First-principles data

In-vacancy defect near the interface of pseudomorphically strained In0.5Ga0.5As on InP(001), 8.1 Å into the In0.5Ga0.5As from interface 1, at a site bonded to 4 As
functional: TASK
remark: one site in one model; the defect moves or rebonds away from this site; not converged with the cell's size; the same calculation in HSE06 missed its lab check
effective Hubbard correlation energy U of the defect at charge +2: -0.47 eV
effective Hubbard correlation energy U of the defect at charge +1: 1.07 eV
effective Hubbard correlation energy U of the defect at charge 0: -0.88 eV

OH-terminated amorphous Ta2O5 (4.7 OH nm⁻²), surface O atom (bonded to 2 Ta; 1.9 Å below the adsorbate-free surface's top heavy atom) beside the adsorbed product of the step O-H* + O-Ta(NMe2)4* → (O)2Ta(NMe2)3* + HNMe2 (earlier: Ta(NMe2)5 binds at O-H and loses NMe2 as HNMe2), coverage 0.79 per nm²
functional: r²SCAN+rVV10
remark: one small patch, and a learned potential made the glass; the surface is metastable, as it has a lower form; the product may have lower forms
minimum O–Ta bond length: 1.93 Å
largest bond length d(O–Ta): 1.94 Å